Computed values

the reaction CCCC* → 2 C2* on Rh(111)
functional: r2SCAN+rVV10//rev-vdW-DF2
remark: not checked against measurements; the slab's lower magnetic state isn't used
reaction energy with each species adsorbed separately: 0.04 eV